Calculated properties

HSE06@PBE run on Ga2O3 (P-1), neutral O vacancy (site 1 of 3), 30-atom cell finished: calculated largest spacing between adjacent energy levels near the Fermi level = 3.123 eV, calculated highest occupied to lowest unoccupied eigenvalue gap = 3.123 eV [expt.: undoped Ga2O3 (C2/m): band gap = 4.87 eV (single crystal)]
HSE06@PBE run on Mg2SnGeO6 (R3), neutral native tin interstitial (Sn_i), supercell size: 40 atoms finished: calculated largest spacing between adjacent energy levels near the Fermi level = 2.796 eV, calculated highest occupied to lowest unoccupied eigenvalue gap = 2.796 eV